Computed values

- NaYAg2Cl6 [R3, #146], under 6 GPa: GGA-PBEsol (remark: doubtful: it relaxed to a cell whose proportions differ from the given one's by over 8%) calculated minimum direct band gap 2.659 eV
- CrInTe4 [P2/m], -1.5% uniaxial strain along [010]: M06-SX largest on-site spin moment 3.348 Bohr magnetons
- TiNiGe [P-62m]: r²SCAN mean atomic volume 13.7 Å³/atom
- CSe2 [Pbcn, #60]: PET-OMAD-S+D3(BJ) (machine-learned potential) mean atomic volume 24.7 Å³/atom
- AuHSe [P-1]: vdW-DF-C09 formation energy from the elements 0.18 eV per atom
- Hf3Co6B3Si2Ge [Fmm2, #42], (001) plane strained biaxially by -2.25%, remaining dimensions unchanged: r²SCAN calculated Eg 0.00 eV
- Cu8Al [I4/mmm, #139]: HSE compression modulus 128 GPa
- Ag2HfS2Se [C2/m, #12], [010] axis strained uniaxially by +2%: HSE unit-cell edge length a 19.45 Å, b lattice parameter 3.925 Å, lattice constant c 7.327 Å, D_calc 6.380 g/cm³, average nearest-neighbour interatomic distance 2.476 Å, minimum distance from Se to its nearest neighbors 2.564 Å